Computed values

Crystal	Method	Remark	Result
SrHfO₃(010) contacted by SrRuO₃(010)	r2SCAN+rVV10 with HSE06 band edges	this method failed a lab check: a barrier's change between two metals on one substrate	n-SBH 2.91 eV; p-SBH 2.83 eV
AlInP₂(100) [zincblende (110)] contacted by Mo₃Al₂C(110)	r2SCAN+rVV10 with HSE06 band edges	this method failed a lab check: a barrier's change between two metals on one substrate	n-SBH 1.10 eV; p-SBH 1.09 eV
Si₂N₂O(010) contacted by PtCoO₂(0001), coincidence cell 3	r2SCAN+rVV10 with HSE06 band edges	this method failed a lab check: a barrier's change between two metals on one substrate	n-SBH 4.58 eV; p-SBH 2.07 eV
Ti(0001) coating on NaF(001)	r2SCAN+rVV10 with HSE06 band edges	-	n-SBH 1.70 eV